Calculated properties

r2SCAN+rVV10 gives a free-standing (001) film of 6 cation layers cut from polar orthorhombic (Pca21) HfO2 (polar axis c, 1×2 cell, with 2 × (OH⁻ added on the positive face and H⁺ added on the negative face), doped with 2 Sm for Hf and 1 O vacancy per 52 Å² cell, dopants in the middle layers) (remark: not checked against measurements; the doped film is only metastable) a mean effective coordination number of Sm of 5.9, a mean bond length of Sm of 2.301 Å, a mean Bader charge of Sm of 2.12 e, a shortest distance from Sm to Sm of 3.48 Å, a shortest distance from Sm to O vacancy of 1.86 Å and a mean change in the bond vectors far from the dopants of 0.15 Å.